First-principles data

We ran rev-vdW-DF2 on N₂O* dissociation to N₂* + O* on Cl/Rh(111) with 6.0 Cl atoms/nm² (supercell area of 1.01 nm²) (remark: this method missed its lab check on clean surfaces' barriers) and found that its forward barrier E_a,fwd, referenced to the adsorbed reactant is 0.50 eV, its reverse barrier referenced to the products adsorbed separately is 2.51 eV, its E_a,app (from the gas-phase reactant) is -0.03 eV and its transition-state energy relative to that on the clean surface, both referenced to the gas phase is 0.37 eV.
When the reaction HCOOH* → HCOO* + H* on Ir(211) precovered with 1.8 CH2CHCH2 per nm² (1.09 nm² cell) is calculated with RPBE//rev-vdW-DF2 (remark: the barrier may be too low, as DFT didn't follow the whole path), the forward barrier E_a,fwd, referenced to the adsorbed reactant is 0.16 eV, the reverse barrier referenced to the products adsorbed separately is 1.29 eV and the transition-state energy relative to that on the clean surface, both referenced to the gas phase is 0.23 eV.
We ran r2SCAN+rVV10//rev-vdW-DF2 on the reaction Ru(CH3)Cp(CO)2* → RuCp(CO)2* + CH3* on Ru(0001) precovered with 10.1 H per nm² (1.59 nm² cell) (remark: the same calculation in rev-vdW-DF2 missed its lab check on clean surfaces' barriers; the search may have missed a lower arrangement of the layer) and found that its forward barrier E_a,fwd, referenced to the adsorbed reactant is 0.54 eV, its E_a,app (from the gas-phase reactant) is -2.43 eV and its transition-state energy relative to that on the clean surface, both referenced to the gas phase is 0.48 eV.
When the reaction Mo(N(CH3)2)4* → Mo(N(CH3)2)3* + N(CH3)2* on Mo(321) precovered with 5.4 CH3 per nm² (supercell area of 1.67 nm²) is calculated with rev-vdW-DF2 (remark: this method missed its lab check on clean surfaces' barriers; the layer rearranges into a higher form than its reference, and a lower one may exist; the search may have missed a lower arrangement of the layer), the forward barrier E_a,fwd, referenced to the adsorbed reactant is 0.11 eV and the E_a,app (from the gas-phase reactant) is -2.12 eV.
When the reaction Co(EtCp)2* → Co(cyclo[C(CHCH3)CHCHCHCH])(EtCp)* + H* on Si-terminated CoSi2(111) precovered with 5.4 Cl per nm² (supercell area of 1.49 nm²) is calculated with RPBE//rev-vdW-DF2 (remark: includes a transfer of charge that depends on the cell, and is probably overstated), the forward barrier E_a,fwd, referenced to the adsorbed reactant is 1.47 eV.
When the reaction H2* → 2 H* on Al-terminated RuAl(100) precovered with 5.6 I per nm² (1.07 nm² cell) is calculated with r2SCAN+rVV10//rev-vdW-DF2 (remark: the same calculation in rev-vdW-DF2 missed its lab check on clean surfaces' barriers; a stray imaginary mode, so a lower structure may lie near), the forward barrier E_a,fwd, referenced to the adsorbed reactant is 0.89 eV.
We ran rev-vdW-DF2 on CH₂CCHNCH₂* → CH₂CCHNCH* + H* on Al/Cu-terminated θ-CuAl₂(101) (remark: this method missed its lab check) and found that its forward barrier E_a,fwd, referenced to the adsorbed reactant is 1.08 eV and its E_a,app (from the gas-phase reactant) is -1.62 eV.
We ran optB88-vdW//rev-vdW-DF2 on adsorbed CH₃CHCH → adsorbed CH₃CCH + adsorbed H on η2-CuAl(001) with Al/Cu termination, lattice axes labelled so that b < c < a (remark: the same calculation in rev-vdW-DF2 missed its lab check) and found that its forward barrier E_a,fwd, referenced to the adsorbed reactant is 0.95 eV.
When the reaction Ni(CH2CHCH2)(Cp)* → Ni(Cp)* + CH2CHCH2* on Al/Ni-terminated NiAl(110) precovered with 10.7 H per nm² (0.94 nm² cell) is calculated with rev-vdW-DF2 (remark: this method missed its lab check on clean surfaces' barriers; DFT didn't follow the whole path), the forward barrier E_a,fwd, referenced to the adsorbed reactant is 0.88 eV and the E_a,app (from the gas-phase reactant) is 0.32 eV.
We ran rev-vdW-DF2 on the reaction cyclo[C(CHCH)CHCHCHCH]* → CHCHCHCHCCHCH* on Ni/Si-terminated NiSi(010) (axes b < a < c) (remark: this method missed its lab check) and found that its forward barrier E_a,fwd, referenced to the adsorbed reactant is 1.14 eV.
When the reaction ZrCpCl* → ZrCl* + (Cp)* on Al-terminated D023-ZrAl3(110) is calculated with RPBE//rev-vdW-DF2 (remark: a much lower path may exist; DFT didn't follow the whole path), the forward barrier E_a,fwd, referenced to the adsorbed reactant is 1.55 eV.